{"formula": "B1 KF", "xc": "HSE06+D3", "zone-centre transverse optical phonon frequency [cm^-1]": 202, "experiment": "zone-centre TO phonon = 190 cm⁻¹ (cubic)"}
{"formula": "bcc Cs", "xc": "RPBE", "remark": "from a calculation that gave no moduli", "elastic modulus C11 [GPa]": 1.8, "elastic modulus C12 [GPa]": 1.6, "elastic modulus C13 [GPa]": 1.6, "elastic modulus C33 [GPa]": 1.8, "elastic modulus C44 [GPa]": 1.2, "elastic modulus C66 [GPa]": 1.2, "experiment": "C11 = 2.47 GPa (bcc, single crystal, 78 K), C12 = 2.16 GPa (bcc, C' extrapolated to 4.2 K from 63-78 K data), C44 = 1.48 GPa (bcc, single crystal, 78 K)"}